DFT results

At the DFT-r2SCAN level, BaGe2 (space group Pnma) (temperature: 300, doping: 20) shows a Nv*K* for electrons (n = 10²⁰ cm⁻³, T = 300 K) of 3.2, a best-to-worst-axis S²σ ratio at 300 K, at the electron concentration that maximises the best-axis S²σ of 3.4, a p-type Fermi surface complexity factor Nv*K* at 10²⁰ cm⁻³ and 300 K of 1.5 and a p-type PF_best/PF_worst at 300 K and the optimal doping for the best axis of 3.3.